r2SCAN+D3(BJ)-ATM run on Ag2AuGaF6(010) surface (space group C2/m), d_slab = 12.8 Å (remark: doubtful: it includes the strain energy of another functional's geometry) finished: surface energy γ = 0.39 J m-2
PET-OMat-S (machine-learned potential) run on Hf3Co2Au3(10-10) surface (space group P-62m), d_slab = 6.0 Å finished: surface energy γ = 2.09 J m-2
DFT (r2SCAN) run on Ta4W(100) surface (space group I4/m), d_slab = 7.3 Å finished: surface energy γ = 3.16 J m-2
DFT (r2SCAN) run on Y5PtZn4 (space group P4/mmm), (101) surface, 10.4 Å film finished: surface energy γ = 1.35 J m-2
hybrid DFT (HSE06) run on HfRu2Ge(110) surface (space group Fm-3m), d_slab = 6.6 Å (remark: doubtful: it includes the strain energy of another functional's geometry) finished: surface energy γ = 2.48 J m-2
DFT-PBEsol run on Sc3NiGa3Ge2(10-10) surface (space group P-62m), d_slab = 11.4 Å finished: surface energy γ = 1.15 J m-2
hybrid DFT (HSE06) run on Y6Rh5Pd(010) surface (space group Cmmm), d_slab = 21.5 Å (remark: doubtful: it includes the strain energy of another functional's geometry) finished: surface energy γ = 1.33 J m-2
MACE-MPA-0 (machine-learned potential) run on V2Ni3(001) surface (space group Cmcm), d_slab = 8.2 Å finished: surface energy γ = 2.14 J m-2
hybrid DFT (HSE06) run on Sc2IrCo(110) surface (space group Fm-3m), d_slab = 6.7 Å (remark: doubtful: it includes the strain energy of another functional's geometry) finished: surface energy γ = 1.92 J m-2
DFT (r2SCAN) run on MgY3Ir3Zn2 (space group Amm2), (010) surface, 18.3 Å film finished: surface energy γ = 1.48 J m-2
PET-MAD-S 1.6 (machine-learned potential) run on Fr2RbLuF6 (space group Fm-3m), (110) surface, 6.8 Å film finished: surface energy γ = 0.29 J m-2
HISS run on Ti2VCN2(110) surface (space group I4/mmm), d_slab = 8.3 Å (remark: doubtful: it includes the strain energy of another functional's geometry) finished: surface energy γ = 1.57 J m-2
DFT (r2SCAN) run on Cu3In2 (space group P-3m1), (0001) surface, 21.5 Å film finished: surface energy γ = 1.08 J m-2
DFT (r2SCAN) run on AuAl (space group Pnma), (100) surface, 15.5 Å film finished: surface energy γ = 1.19 J m-2
DFT-PBEsol run on AlSiP3(001) surface (space group Pnma), d_slab = 12.1 Å finished: surface energy γ = 0.80 J m-2
WC run on InGa2P2Sb(100) surface (space group Imm2), d_slab = 8.1 Å (remark: doubtful: it includes the strain energy of another functional's geometry) finished: surface energy γ = 0.56 J m-2
PET-OMAD-S (machine-learned potential) run on Mg3IrCu(100) surface (space group Cmcm), d_slab = 4.4 Å finished: surface energy γ = 0.99 J m-2
r2SCAN+rVV10 run on ThCr2Si2-type BaRu2As2 (space group I4/mmm), (101) surface, 3.9 Å film (remark: doubtful: it includes the strain energy of another functional's geometry) finished: surface energy γ = 1.47 J m-2
DFT-PBEsol run on PtPdTe4(110) surface (space group C2/m), d_slab = 4.0 Å finished: surface energy γ = 0.64 J m-2
SOGGA run on Sr3Cr2O8(100) surface (space group C2), d_slab = 12.9 Å (remark: doubtful: it includes the strain energy of another functional's geometry) finished: surface energy γ = 0.66 J m-2
DFT-PBEsol run on YbNi2P2(100) surface (space group I4/mmm), d_slab = 9.6 Å finished: surface energy γ = 1.68 J m-2
DFT (r2SCAN) run on Zr5Se4(110) surface (space group I4/m), d_slab = 14.6 Å finished: surface energy γ = 0.56 J m-2
N12 run on InGaNAs (space group Pmc21), (110) surface, 6.6 Å film (remark: doubtful: it includes the strain energy of another functional's geometry) finished: surface energy γ = 0.51 J m-2
hybrid DFT (HSE06) run on ZnTe(11-20) surface (space group P6_422), d_slab = 9.2 Å finished: surface energy γ = 0.35 J m-2 [measured: ZnTe (F-43m): surface energy 0.56 J/m² ((110) face, fracture energy, fracture experiments)]
DFT (r2SCAN) run on YGe3(100) surface (space group Cmcm), d_slab = 8.0 Å finished: surface energy γ = 1.17 J m-2
PBEsol+SOC run on CeNi2Ge2 (space group I4/mmm), (100) surface, 6.1 Å film finished: surface energy γ = 1.68 J m-2
WC run on NbRh(101) surface (space group P4/mmm), d_slab = 11.4 Å (remark: doubtful: it includes the strain energy of another functional's geometry) finished: surface energy γ = 2.42 J m-2
PET-OMat-S (machine-learned potential) run on WMo2Co2(100) surface (space group I4mm), d_slab = 10.8 Å finished: surface energy γ = 3.04 J m-2
hybrid DFT (HSE06) run on AgFeO2(001) surface (space group C2/c), d_slab = 5.0 Å (remark: doubtful: it includes the strain energy of another functional's geometry) finished: surface energy γ = 0.02 J m-2
hybrid DFT (HSE06) run on Hf3NbN4(11-20) surface (space group R-3m), d_slab = 4.7 Å (remark: doubtful: it includes the strain energy of another functional's geometry) finished: surface energy γ = 2.83 J m-2
DFT-PBEsol run on MoNi2Si3 (space group R3m), (11-20) surface, 7.5 Å film finished: surface energy γ = 2.03 J m-2
MS-PBEl run on MgIrZn2(100) surface (space group I4/mmm), d_slab = 7.6 Å (remark: doubtful: it includes the strain energy of another functional's geometry) finished: surface energy γ = 1.53 J m-2